At the r²SCAN+U level, CaTi2O4 (Pmmn) shows a ΔE to next VB (same spin) of 0.00 eV.
According to r²SCAN, Sr2BiAuO6 (C2/m) has a me* of 1.90 m_e.
At the r²SCAN+rVV10 level, PaOBrCl (R3m) shows an imaginary dielectric function ε2 (interband only) at 0.5 eV of 13, an imaginary dielectric function ε2 (interband only) at 0.75 eV of 17, an imaginary dielectric function ε2 (interband only) at 1 eV of 4.9, an imaginary dielectric function ε2 (interband only) at 1.25 eV of 0.37, an imaginary dielectric function ε2 (interband only) at 1.5 eV of 0.64 and an imaginary dielectric function ε2 (interband only) at 2 eV of 0.00.
According to r²SCAN+U, SrLa3Mn4O12 (Im-3m) has an O 2p PDOS per atom integrated over occupied states of 5.0 and an O 2p-band center vs. EF (occupied states) of -4.21 eV.
According to r²SCAN, Sc5SnS4 (I4/m) has an average volume per atom of 19 Å³ per atom.
At the r²SCAN level, Y8C3OS4 (R-3m) shows a mean Bader charge on yttrium atoms of 1.83 e, a mean Bader charge on carbon atoms of -2.33 e, a mean Bader charge on oxygen atoms of -1.55 e and a mean Bader charge on sulfur atoms of -1.53 e.
According to r²SCAN, NiIrCuGe (F-43m) has a DOS at EF with SOC of 0.51 per eV per atom.
At the r²SCAN level, SrMnIrAs2 (I-4m2) shows a net magnetic moment μ of 0.0 μB per atom.
According to r²SCAN, cubic Laves phase TmIr2 has a colour parameter L* of 85, an a* coordinate in CIELAB color space of 1, a yellowness (b*) of 0.00 and a C* (CIELAB color) of 1.
According to r²SCAN, La6MgCo3 (Cmc21) has a resistivity–mean free path product along the worst axis of 60.7 ×10⁻¹⁶ Ω m².
At the r²SCAN level, MnPd4Au2 (P1) shows a mean Bader charge on manganese atoms of 1.03 e, a mean Bader charge on palladium atoms of -0.13 e and a mean Bader charge on gold atoms of -0.26 e.
According to r²SCAN+U+rVV10, Ca3MnI8 (R-3m) has a mn* parallel to the (001) plane of 0.47 m_e and an effective electron mass in the c direction of 2.2 m_e.
According to r²SCAN, the 99Ru Mössbauer effect in Ti4Ru3Ga (P4/mmm) has a ⟨δ⟩ relative to Ru metal of 0.04 mm/s.
At the HSE level, InOF (Pmmn) shows a theoretical E_gap of 3.1 eV.
At the r²SCAN level, Sr3ErRhO6 (R-3c) shows a mean Bader charge on strontium atoms of 1.58 e, a mean Bader charge on erbium atoms of 2.05 e, a mean Bader charge on rhodium atoms of 1.18 e and a mean Bader charge on oxygen atoms of -1.33 e.
According to HSE, Tb3Si2O6Cl5 (C2/m) (remark: 4f levels left out) has a theoretical minimum vertical gap between the valence and conduction bands of 6.24 eV.